mBEEF run on MoRuIrO6 in P3m1, No. 156, -1% (0001) biaxial strain finished: DOS within ~0.2 eV of EF = 0.272 states/eV per atom, spin polarisation in the vicinity of the Fermi level = 8.16 %, highest spin magnetic moment among all atomic sites = 1.792 Bohr magnetons, E(ε) − E(0) = 3.634 meV/atom, average in-plane stress (tensile positive) = -5.293 GPa
optB86b-vdW run on 1T-NbTe2 in P-3m1, +2.25% uniaxial strain along [11-20] finished: DOS within ~0.2 eV of EF = 0.694 states/eV per atom, ⟨vF⟩ = 4.212 10⁵ m/s, E(ε) − E(0) = 3.602 meV/atom, uniaxial stress σ (positive in tension) = 1.992 GPa
HSE run on CaAgIn2 in R3m finished: DOS within ~0.2 eV of EF = 0.308 states/eV per atom, ⟨vF⟩ = 9.148 10⁵ m/s
DFT-LDA run on YCo2Ge2 in I4/mmm finished: DOS within ~0.2 eV of EF = 0.655 states/eV per atom